First-principles data

Compound	Space group	Case	Theory	Result
PdIr$_3$Ce$_2$Si$_4$	P$\bar{4}$m2	at 5 GPa	GGA-PBEsol	magnetic moment 0.05 μ_B/atom
MgLa2TiO6	R-3	-	r²SCAN	ρ 6.105 g/cm^3; average distance from each atom to its closest neighbor 2.056 Å; cell length a 5.589 Å; c-axis lattice parameter 13.45 Å; average of the 6 shortest interatomic distances from the Ti site 1.958 Å
Ti2Hf2O7	C2/m	-	LDA	DOS within ~0.4 eV of E$_F$ 0.506 states/eV per atom; spin polarization P close to the Fermi level 83.97 %; maximum spin magnetic moment on a single atom 0.767 μ_B
HfV2N2	Immm	on the lattice of HfTi2N2	GGA-PBEsol	bulk modulus B$_0$ 166 GPa
Li$_{10}$GeP$_2$S$_{12}$	P4$_2$mc	-	r²SCAN	hole conductivity effective mass (directional harmonic mean) 2.675 m_e
In$_2$CS	I$\bar{4}$2d	-	TASK	electron effective mass 0.13 m_e
LiAlSiGeO6	P2	+0.5% biaxial strain in the (010) plane	rigid-ion Morse (force field)	total energy per atom referenced to zero strain 0.242 meV/atom; average in-plane stress (σ$_{xx}$ + σ$_{yy}$)/2 (tensile > 0) 0.550 GPa
AlNiIrCu	Pmmm	-	HSE06	minimum optical phonon frequency ω$_{min}$ at the Γ point (imaginary modes negative) 88.28 cm-1